AlH$_3$(N(CH$_3$)$_3$) adsorbed at the Al/Sc-terminated (111) face of Al$_3$Sc
functional: optB88-vdW//rev-vdW-DF2
remark: the same calculation in rev-vdW-DF2 missed its lab check on binding energies; some starts fell apart, so it may be short-lived
adsorption free energy in the harmonic approximation at 200 °C and 10 Pa: -0.20 eV
adsorption free energy in the harmonic approximation at 300 °C and 10 Pa: 0.06 eV
adsorption free energy in the harmonic approximation at 400 °C and 10 Pa: 0.32 eV

SiMeCl3 adsorbed on bare Si(100), with buckled dimers (p(2×2)), coverage 0.85 per nm², reacted: split into SiCH3Cl2 (on Si) and Cl (on Si), 1 Si-Cl bond opened
functional: HSE06-D3//r²SCAN+rVV10
remark: the same calculation in r2SCAN+rVV10 missed its lab check; other products may be lower
adsorption energy with surface reaction, referenced to the gas-phase molecule (exothermic negative): -2.71 eV